Compound  Space group  Functional  Remark  top zone-centre optical mode [cm⁻¹]
LuNi₂O₄  Fd3̄m, No. 227  r2SCAN+U  has imaginary modes; without LO-TO splitting  686
BaBi(SeO3)2Cl  Cmc21  r2SCAN  without LO-TO splitting  822
Nd4N2Te3  Pnma  r2SCAN+rVV10  without LO-TO splitting  619
Ca₄ZnO₅  I4, No. 79  r2SCAN  without LO-TO splitting  453
Cs₄FeO₃  P1̄, No. 2  r2SCAN+U+rVV10  without LO-TO splitting  561
Ge₂S₃  Pnma, No. 62  r2SCAN+rVV10  without LO-TO splitting  364
BiMg₂IrO₈  Cmmm, No. 65  r2SCAN  without LO-TO splitting  777
cubic strontium metagermanate  -  r2SCAN  without LO-TO splitting  616